| formula | space group | method | calculated density [g/cm3] | formation energy with respect to competing phases [meV/atom] | energy of cohesion [eV atom⁻¹] |
|---|---|---|---|---|---|
| ZnAlPSe | P3m1, #156 | r²SCAN+rVV10 | 3.94 | 20 | 3.68 |
| CaBe2Al2N4 | P4/m | r2SCAN meta-GGA | 3.22 | 63 | 5.37 |
| LuHO | Pnma, #62 | r2SCAN meta-GGA | 9.11 | 10 | 5.59 |
| Ca2HfO4 | P-62m, #189 | r2SCAN meta-GGA | 5.99 | 47 | 6.62 |